DFT results

| Compound | Case | Method | Remark | Result |
|---|---|---|---|---|
| amorphous In-Ga mixed oxide with a molar In-to-Ga ratio of 1:5 | Ga atom (bonded to 5 O at 1.86 to 2.06 Å), pristine structure from quench run 6 | r2SCAN with semicore states | such values missed their lab check; a learned potential made the glass | ⁷¹Ga quadrupolar coupling constant C_Q 11.1 MHz |
| amorphous In-Ga mixed oxide with a molar In-to-Ga ratio of 1:1 | Ga atom (bonded to 4 O at 1.82 to 1.89 Å), pristine structure from quench run 7 | LAK on r2SCAN geometries | such values missed their lab check; a learned potential made the glass | ⁷¹Ga quadrupolar coupling constant C_Q 12.8 MHz |
| amorphous Ga-Zn mixed oxide with a molar Ga-to-Zn ratio of 2:1 | Ga atom (neighbours O at 1.88, 1.89 and 1.98 Å; H at 1.55 Å; nearest metal Ga at 3.02 Å; 1.55 Å from the defect) at interstitial H (charge -1; as H on metal; nearest metals Ga at 1.6 Å, Ga at 3.3 Å, Ga at 3.4 Å, Ga at 3.5 Å and Ga at 3.5 Å) | LAK on r2SCAN geometries | such values missed their lab check; a learned potential made the glass; usually not the lowest form at this charge; the sign means little, as η is near 1 | ⁷¹Ga quadrupolar coupling constant C_Q 36.0 MHz; EFG asymmetry parameter η 0.89 |
| amorphous Ga-Zn mixed oxide with a molar Ga-to-Zn ratio of 5:1 | Ga atom (bonded to 5 O; 3.09 Å from the defect) at an O vacancy (charge 0; the missing O was bonded to 3 Ga; nearest metals Ga at 1.2 Å, Ga at 1.7 Å, Ga at 2.6 Å, Ga at 3.1 Å and Ga at 3.1 Å) | HSE06 on r2SCAN geometries | such values missed their lab check; a learned potential made the glass; includes a lasting rearrangement of the glass | ⁷¹Ga quadrupolar coupling constant C_Q 22.7 MHz |
| amorphous indium gallium zinc oxide with an atomic ratio of In:Ga:Zn = 1:2:1 | Ga atom (bonded to 5 O at 1.83 to 2.15 Å), pristine structure from quench run 7 | r2SCAN with semicore states | such values missed their lab check; a learned potential made the glass | ⁷¹Ga quadrupolar coupling constant C_Q -23.7 MHz |
| amorphous In-Ga mixed oxide with a molar In-to-Ga ratio of 1:2 | Ga atom (bonded to 4 O; 3.67 Å from the defect) at an O vacancy holding one H (charge -1; as H on metal; the missing O was bonded to 3 Ga; nearest metals Ga at 2.0 Å, Ga at 2.0 Å, Ga at 2.6 Å, In at 3.2 Å and Ga at 3.3 Å) | LAK on r2SCAN geometries | such values missed their lab check; a learned potential made the glass; metals trap two of the electrons, and in HSE06 such forms are almost never as stable as charge +1 | ⁷¹Ga quadrupolar coupling constant C_Q -18.6 MHz |
| amorphous indium gallium zinc oxide with an atomic ratio of In:Ga:Zn = 1:4:1 | Ga atom (bonded to 4 O; 3.88 Å from the defect) at interstitial H (charge -1; as H on metal; nearest metals In at 1.9 Å, In at 2.1 Å, Ga at 2.8 Å, In at 3.0 Å and Ga at 3.0 Å) | r2SCAN | such values missed their lab check; a learned potential made the glass; usually not the lowest form at this charge | ⁷¹Ga quadrupolar coupling constant C_Q 24.5 MHz; EFG asymmetry parameter η 0.27 |
| amorphous indium gallium zinc oxide with an atomic ratio of In:Ga:Zn = 2:3:1 | Ga atom (bonded to 4 O; 3.28 Å from the defect) at an O vacancy holding one H (charge +1; as H on metal; the missing O was bonded to 2 Ga and 1 Zn; nearest metals Ga at 1.7 Å, Zn at 2.2 Å, Ga at 2.2 Å, Zn at 2.8 Å and Ga at 3.2 Å) | HSE06 on r2SCAN geometries | such values missed their lab check; a learned potential made the glass; includes a lasting rearrangement of the glass | ⁷¹Ga quadrupolar coupling constant C_Q 20.4 MHz |
| amorphous Ga-Zn mixed oxide with a molar Ga-to-Zn ratio of 1:2 | Ga atom (bonded to 5 O; to 4 O without the defect; 3.19 Å from the defect) at an O vacancy (charge 0; the missing O was bonded to 1 Ga and 3 Zn; nearest metals Zn at 1.4 Å, Zn at 1.8 Å, Zn at 1.8 Å, Ga at 3.2 Å and Zn at 3.2 Å) | r2SCAN | such values missed their lab check; a learned potential made the glass; includes a lasting rearrangement of the glass | ⁷¹Ga quadrupolar coupling constant C_Q 25.8 MHz; EFG asymmetry parameter η 0.75 |
| amorphous Ga2O3 | Ga atom (bonded to 4 O; 3.88 Å from the defect) at interstitial H (charge -1; as a hydroxyl; nearest metals Ga at 2.5 Å, Ga at 2.6 Å, Ga at 2.9 Å, Ga at 3.2 Å and Ga at 3.2 Å) | HSE06 on r2SCAN geometries | such values missed their lab check; a learned potential made the glass; it may ionize in a larger cell; metals trap two of the electrons | ⁷¹Ga quadrupolar coupling constant C_Q -19.6 MHz |
| amorphous indium gallium zinc oxide with an atomic ratio of In:Ga:Zn = 5:1:3 | Ga atom (bonded to 4 O; 2.49 Å from the defect) at interstitial H (charge +1; as a hydroxyl; nearest metals Ga at 2.5 Å, In at 2.6 Å, In at 2.6 Å, In at 2.9 Å and In at 3.1 Å) | LAK on r2SCAN geometries | such values missed their lab check; a learned potential made the glass; the sign means little, as η is near 1 | ⁷¹Ga quadrupolar coupling constant C_Q 19.6 MHz |
| low-density amorphous InGaZnO4 (4.75 g/cm³) | Ga atom (bonded to 4 O; 3.76 Å from the defect) at two interstitial H from a split H2 (charge 0; as one H on metal and a hydroxyl; the metals nearest to either H are Zn at 1.9 Å, In at 1.9 Å, Ga at 2.4 Å, In at 2.5 Å and Zn at 3.2 Å) | HSE06 on r2SCAN geometries | such values missed their lab check; a learned potential made the glass; the sign means little, as η is near 1 | ⁷¹Ga quadrupolar coupling constant C_Q -16.1 MHz |